DFT results

compound	space group	theory	remark	E_form [eV/atom]
tetragonal AlNi3Pt4	I4/mmm, tetragonal	LAK	doubtful: it includes the strain energy of another functional's geometry	-0.43
monoclinic In8P3As4Sb	Pm, monoclinic	PBEsol	-	-0.16
BaLu2Ag3	P4/mmm	mBEEF	-	-0.33
rhombohedral Ti3S	R-3c, rhombohedral	r2SCAN+rVV10	doubtful: it includes the strain energy of another functional's geometry	-0.69
cubic NiIn4	Pm-3m, cubic	r2SCAN	-	-0.02
tetragonal Sc2Zr2Cd	I4/mmm, tetragonal	r2SCAN	-	-0.14
TiCo2Al3	P4/mmm	HSE06	-	-0.43
Zn4GaAl	Pmmm	PBEsol	-	0.03